Simulation summary

* BiGeS$_{4}$ (P-1): r²SCAN+rVV10 density 4.52 g/cm³, energy above competing phases 42 meV/atom, cohesive energy 3.50 eV/atom
* AgScMoO5 (C2/m): r²SCAN density 4.17 g/cm³, energy above competing phases 40 meV/atom, cohesive energy 5.63 eV/atom
* Cu$_{2}$PtRuO$_{5}$ (P1): r²SCAN density 7.99 g/cm³, energy above competing phases 166 meV/atom, cohesive energy 4.48 eV/atom, states at Fermi level 0.29 per eV per atom
* MnVI$_{4}$ (Fdd2): r²SCAN+U+rVV10 density 5.21 g/cm³, energy above competing phases 74 meV/atom
* CaTiVCoCu (R-3m): r²SCAN density 4.61 g/cm³, energy above competing phases 115 meV/atom, cohesive energy 4.10 eV/atom, states at Fermi level 0.61 per eV per atom
* Eu$_{2}$Y$_{2}$Se$_{5}$ (C2/m): r²SCAN density 5.47 g/cm³, energy above competing phases 18 meV/atom, cohesive energy 5.06 eV/atom, states at Fermi level 0.11 per eV per atom
* PbCuO$_{2}$ (Imma): r²SCAN density 8.87 g/cm³, energy above competing phases 37 meV/atom, cohesive energy 4.07 eV/atom
* 2H-BaMnO$_{3}$ (P6$_{3}$/mmc): r²SCAN density 5.88 g/cm³, cohesive energy 5.38 eV/atom; vs experiment: BaMnO3 (β, hexagonal, P63/mmc): density 6.07 g/cm³ (pycnometry)
* Tc$_{4}$Os$_{3}$Al (Pmma): r²SCAN density 14.52 g/cm³, energy above competing phases 119 meV/atom, cohesive energy 6.73 eV/atom, states at Fermi level 0.67 per eV per atom
* Mn4Rh2IrPt (I4/mmm): r²SCAN density 12.15 g/cm³, energy above competing phases 19 meV/atom, cohesive energy 5.08 eV/atom, states at Fermi level 0.93 per eV per atom
* Nb$_{2}$MnPd (I4/mmm): r²SCAN density 8.72 g/cm³, energy above competing phases 353 meV/atom, cohesive energy 4.97 eV/atom, states at Fermi level 0.97 per eV per atom
* ZrNi$_{3}$P (I4/mmm): r²SCAN+rVV10 density 7.71 g/cm³, cohesive energy 5.52 eV/atom, states at Fermi level 0.271 per eV per atom
* Cu2TaO4 (P21/c): r²SCAN density 6.51 g/cm³, energy above competing phases 32 meV/atom, cohesive energy 5.72 eV/atom
* CuCrF$_{8}$ (I4/m): r²SCAN+U+rVV10 density 3.36 g/cm³, energy above competing phases 24 meV/atom
* WRh$_{3}$As$_{5}$ (P-4c2): r²SCAN+rVV10 density 9.57 g/cm³, energy above competing phases 263 meV/atom, cohesive energy 4.82 eV/atom, states at Fermi level 0.66 per eV per atom
* TbInSiO$_{5}$ (C2/c): r²SCAN density 6.43 g/cm³, energy above competing phases 50 meV/atom
* Ga$_{3}$S$_{4}$ (Imm2): r²SCAN+rVV10 density 3.22 g/cm³, energy above competing phases 76 meV/atom, cohesive energy 3.79 eV/atom
* MoNi$_{3}$As$_{3}$ (P1): r²SCAN+rVV10 density 8.48 g/cm³, energy above competing phases 62 meV/atom, cohesive energy 4.54 eV/atom, states at Fermi level 0.44 per eV per atom
* Fe$_{17}$O$_{24}$ (Pm): r²SCAN+U density 4.91 g/cm³, energy above competing phases 58 meV/atom